According to LAK, a neutral P-on-Ni antisite (11-fold site) in Ni2P (P-62m) (27-atom cell, Ni-rich) (remark: doubtful: it includes the strain energy of another functional's geometry) has a defect formation energy of 4.57 eV. At the DFT (PBE) level, Va_Sr (q = 0) (site 1 of 3) in Sr3VMnO8 (R3m, #160) (26-atom host supercell, chemical potentials taken from the elemental phases) (remark: doubtful: it includes the strain energy of another functional's geometry) shows a defect formation energy of 6.65 eV. At the PET-OMat-S (machine-learned potential) level, v_Zn (q = 0) in a sheet of zinc indium sulfide (28-atom host supercell, chemical potentials taken from the elemental phases) shows a defect formation energy of 3.86 eV. At the MACE-MPA-0 (machine-learned potential) level, v_Se (q = 0) (next to 3 Sn) in a sheet of PbSnSe2Te (35-atom host supercell, chemical potentials taken from the elemental phases) (remark: doubtful) shows a defect formation energy of 0.75 eV. At the PET-OMAD-S (machine-learned potential) level, Sc_In (q = 0) in ScCu2InO4 (P-3m1, #164) (32-atom supercell at -1% equibiaxial strain parallel to (0001), pure elements as reservoirs) shows a defect formation energy of -4.81 eV. At the PET-OMat-S (machine-learned potential) level, v_Si (q = 0) (site 1 of 3) in ordered Sn0.5Si0.5C (P3m1, #156) (36-atom host supercell, chemical potentials taken from the elemental phases) shows a defect formation energy of 6.54 eV. At the SevenNet-l3i5 (machine-learned potential) level, a neutral Si-on-Sn antisite in Sn2GeSi3N8 (Imm2) (28-atom cell, from the pure elements) shows a defect formation energy of -2.98 eV. At the r2SCAN meta-GGA level, a neutral Cl vacancy (site 2 of 2) in CsRbNi2Cl6 (P-6m2) (30-atom cell, from the pure elements) shows a defect formation energy of 2.68 eV. According to DFT-LDA, Zn_Mg (q = 0) in ordered Mg0.5Zn0.5O (P3m1, #156) (36-atom host supercell, chemical potentials taken from the elemental phases) (remark: doubtful: it includes the strain energy of another functional's geometry) has a defect formation energy of 2.41 eV. According to DFT (PBE), v_Co (q = 0) in Cd3CoS4 (Amm2, #38) (32-atom host supercell, chemical potentials taken from the elemental phases) has a defect formation energy of 1.46 eV. At the PBE+D3(BJ) level, a neutral Te vacancy (3-fold site) in Sb2Te3 (R-3m) (under -1% of biaxial strain in the (0001) plane, 35-atom cell, Sb-rich) (remark: doubtful) shows a defect formation energy of 1.20 eV. At the DFT (PBE) level, In_Ga (q = 0) (site 3 of 3) in ordered In0.5Ga1.5S3 (R3, #146) (30-atom host supercell, chemical potentials taken from the elemental phases) shows a defect formation energy of 0.11 eV.